Calculated properties

Formula	Space group	Theory	Hyperbolic bandwidth [eV]	avg. Im ε_inter for λ from 800 to 2500 nm
Cu2ZnInS4	I-42m, No. 121	r2SCAN	0.03	3.3
NbWMo	I4mm, No. 107	r2SCAN	0.00	41
Sr2Au8Bi	C2/m, No. 12	r2SCAN	0.00	45
La3Mg3Pd2In	P-62m, No. 189	r2SCAN	0.00	44
Ba2Pd12Si7	P-6, No. 174	r2SCAN	0.00	46
Ni2CoGe	I4/mmm, No. 139	r2SCAN	0.00	54
SrAg3Se3	R-3, No. 148	r2SCAN+rVV10	0.00	6.5
Th4PdPt3	Pmm2, No. 25	r2SCAN	0.00	34